compound & case & method & remark & result \\
\hline
B82-Zr$_2$Al & - & rev-vdW-DF2 & - & average volume per atom 20 Å3/atom \\
N_O in low-density a-InGaZnO$_4$ (5.53 g/cm³) & O site with Ga–O = 1.83 Å, Zn–O = 1.98, 2.49 Å and In–O = 2.16 Å before defect formation & DD-PBE0 & a learned potential made the glass; not checked against measurements, and a related check on crystals missed; one site in one model & energy change on filling the oxygen vacancy from ½N$_2$ (charge 0 before and -1 after, Fermi level at the conduction band edge, negative if favourable) -0.50 eV; energy change on filling the oxygen vacancy from ½N$_2$ (charge +2 before and -1 after, Fermi level at the conduction band edge, negative if favourable) -2.37 eV \\